At the LDA level, a (100)-oriented MnCoSi surface [Pnma, #62] (film thickness 11.2 Å) (remark: doubtful: it includes the strain energy of another functional's geometry) shows a γ$_{surf}$ of 2.82 J m⁻².
At the PET-OMAD-S (machine-learned potential) level, HfMoAs$_4$ [Cm, #8] (remark: without LO-TO splitting) shows a maximum zone-center phonon frequency (no LO-TO splitting) of 279 cm⁻¹.
At the PBEsol level, the (010) surface of Mn2CoNiP2 [P21/m] (6.8 Å film) shows a vacuum work function of 4.67 eV.
At the r2SCAN level, Pb replacing In (site 1 of 2) in In$_2$GaSb$_3$ [P3m1, #156] (1 out of 8) (remark: doubtful: it includes the strain energy of another functional's geometry) shows a substitutional energy of 1.08 eV.
According to PBE, MnFeNi2Pt4 [I4/mmm] has a density of states within about 0.4 eV of the Fermi energy of 0.831 states/eV per atom, a spin polarisation near the Fermi level of -13.67 % and a maximum spin magnetic moment on a single atom of 3.450 μB.
At the r2SCAN level, a (001)-oriented orthorhombic Ca$_2$Sn surface (film thickness 4.8 Å) shows a vacuum work function of 2.45 eV.
At the PBEsol level, a (100)-oriented CsZr$_2$As$_2$ surface [I4/mmm, #139] (film thickness 9.1 Å) shows a density of states within about 0.2 eV of the Fermi energy of 0.651 states/eV per atom.
At the r2SCAN level, a neutral missing Ge atom in a sheet of GeIn$_2$Te$_4$ (28-atom simulation cell) shows a vacuum work function of 5.60 eV.
According to PBE, IrRhZnGe [F-43m, #216] has a formation enthalpy of -0.33 eV atom⁻¹.
When bulk Sc (P63/mmc) is measured, the band gap is 0 eV (a metal, no gap). According to PBE, a (10-10)-oriented hcp Sc surface (film thickness 11.5 Å) has a calculated band-gap energy of 0.00 eV.
At the MACE-MPA-0 (machine-learned potential) level, SiCO$_4$ [C222$_1$, #20] shows a transverse elastic wave velocity in the polycrystal of 4.774 km/s and a Debye temperature from elastic constants of 705.8 K.
At the r2SCAN level, a (110)-oriented TiGeSi surface [Fdd2, #43] (film thickness 10.6 Å) shows a γ$_{surf}$ of 1.67 J m⁻².
According to r2SCAN, SrCuSb [P6$_3$/mmc, #194] has a density of states within about 0.4 eV of the Fermi energy of 0.085 states/eV per atom.
At the LDA level, a (110) surface slab of PbSe (thickness ≈ 15 Å, Cd substituted for the outermost Pb) shows an electron affinity of 4.98 eV.
According to PBE, Hf2GeSiO8 [C2/m] has a mean atomic volume of 10.8 A^3/atom.
According to PET-MAD-S 1.6+D3(BJ) (machine-learned potential), a (11-20)-oriented Ga$_3$As$_2$Sb surface [P3m1, #156] (film thickness 4.2 Å) has a γ$_{surf}$ of 0.62 J m⁻².
At the SevenNet-l3i5 (machine-learned potential) level, a neutral missing P atom (next to 3 Ga and 1 In) in CuPt-ordered In$_{0.5}$Ga$_{0.5}$P (28 atoms per supercell, pure elements as reference) shows an E$_{form}$ of 2.59 eV.
According to PBE, Y$_3$Al$_2$InN$_6$ [P3m1, #156] has a m$_h$* (harmonic average over directions) of 0.502 m_e.
According to MACE-MPA-0 (machine-learned potential), a (101)-oriented ScMo$_2$Ga$_4$ surface [I4/mmm, #139] (film thickness 4.1 Å) has a γ$_{surf}$ of 1.38 J m⁻².
According to PBEsol, the monoclinic AlInGa4P4As2 (010) surface [#8] (11.9 Å film) has a γ$_{surf}$ of 0.83 J m⁻².
According to HSE03, a neutral As vacancy (site 3 of 3) in a sheet of Si2AsP (36-atom cell) has a maximum spin magnetic moment on a single atom of 0.144 μB.
According to PET-OMat-S+D3(BJ) (machine-learned potential), P replacing As (site 1 of 2) in Ga$_2$Al$_2$As$_3$Sb [C2, #5] (1 out of 12) has a substitutional energy of -0.25 eV.
According to SCAN, neutral Li at an interstitial site in GeTiO$_4$ [Cmmm, #65] (24 atoms per supercell, pure elements as reference) (remark: doubtful: it includes the strain energy of another functional's geometry) has an E$_{form}$ of -1.11 eV.
According to PBE, a (10-11)-oriented BaAg$_2$S$_2$ surface [P-3m1, #164] (film thickness 13.5 Å) has a valence band maximum below the vacuum level of 4.79 eV.